Simulation summary

* tetragonal Rb (I4/mmm): DFT-PBE (remark: doubtful: it includes the strain energy of another functional's geometry) energy relative to the body-centred cubic (bcc) structure 0.23 meV/atom
* monoclinic Na (C2/m): PET-OMAD-S (machine-learned potential) energy relative to the body-centred cubic (bcc) structure -1.35 meV/atom
* bcc Li, initialized in the I-43d phase: PET-OMAD-S (machine-learned potential) energy relative to the body-centred cubic (bcc) structure 0.00 meV/atom
* tetragonal Ba (I4/mmm): PET-MAD-S 1.6 (machine-learned potential) energy relative to the body-centred cubic (bcc) structure -1.05 meV/atom